Task: estimate the DFT-PBEsol result for orthorhombic YMoN₃ [Ama2] (remark: doubtful).
Answer: electron effective mass 0.65 m_e

Q: What does DFT-r2SCAN give for monoclinic Ba₂CaSnSeS₃ [Pm]?
A: The electron effective mass is 0.47 m_e.

Task: estimate the DFT-PBEsol result for cubic K₄AuCl₃ [Pm-3m].
Answer: electron effective mass 0.63 m_e

Task: estimate the DFT (LDA) result for orthorhombic InGa₂Al₂As₅ [Imm2].
Answer: electron effective mass 0.06 m_e

Q: What does mBEEF give for tetragonal GaAl₄As₄Sb [I-4m2]?
A: The electron effective mass is 0.16 m_e.

Q: What does PBEsol+D3(BJ) give for Mg2Ge3O8 [C2/m]?
A: The electron effective mass is 0.33 m_e.

Task: estimate the HISS result for monoclinic YNbO₄ [C2/m].
Answer: electron effective mass 1.14 m_e

Q: What does DFT-PBEsol give for trigonal InBAl₆N₈ [P3m1]?
A: The electron effective mass is 0.47 m_e.

Q: What does DFT (LDA) give for BaCa3Te4 [P4/mmm]?
A: The electron effective mass is 0.32 m_e.

Task: estimate the DFT-PBEsol result for tetragonal AgLiCdSiS₄ [I-4].
Answer: electron effective mass 0.25 m_e

Task: estimate the WC result for magnesite (MgCO3) [R-3c] (+1.5% biaxial strain in the (0001) plane).
Answer: electron effective mass 1.19 m_e

Task: estimate the MN15-L result for Ga4NPSbAs [I-4] (remark: doubtful).
Answer: electron effective mass 0.19 m_e

Task: estimate the DFT-r2SCAN result for AgAlSiSe4 [I-4].
Answer: electron effective mass 0.23 m_e

Task: estimate the vdW-DF result for tetragonal NaTaF₆ [P4₂/mcm] (remark: doubtful).
Answer: electron effective mass 6.29 m_e

Q: What does TASK give for tetragonal Na₂ZnSnSe₄ [I-42m]?
A: The electron effective mass is 0.35 m_e.

Task: estimate the BEEF-vdW result for HfZrN2O [I4mm] (remark: doubtful).
Answer: electron effective mass 0.37 m_e

Task: estimate the DFT-r2SCAN result for Sr4SSe3 [Pmmm] (remark: doubtful).
Answer: electron effective mass 0.40 m_e

Task: estimate the vdW-DF-C09 result for tetragonal Tl₂MgSiS₄ [I-42m].
Answer: electron effective mass 0.30 m_e

Q: What does mBJ give for hexagonal LiSrSb [P6₃/mmc]?
A: The electron effective mass is 0.41 m_e.

Q: What does DFT-r2SCAN give for Pb3Hg2Se3Te2 [Cm] (remark: doubtful: this method may have relaxed the cell to another structure than the given one)?
A: The electron effective mass is 0.22 m_e.

Task: estimate the DFT-r2SCAN result for rhombohedral Be₂Mg₃Se₅ [R3m] (remark: doubtful).
Answer: electron effective mass 0.22 m_e

Task: estimate the DFT-r2SCAN result for tetragonal ordered In₀.₂Ga₀.₈As [I-4m2].
Answer: electron effective mass 0.04 m_e

Q: What does DFT-r2SCAN give for trigonal KLiGeF₆ [P312]?
A: The electron effective mass is 0.70 m_e.

Task: estimate the vdW-DF3-opt2 result for tetragonal MgMoO₄ [I4₁/a].
Answer: electron effective mass 1.39 m_e